Formula	Symmetry	Case	Theory	Energy of formation [eV]
rhombohedral ZrTiC$_2$	#166	O$_\text{i}^{0}$, 28-atom simulation cell, with respect to the elemental phases	GGA-PBE	1.06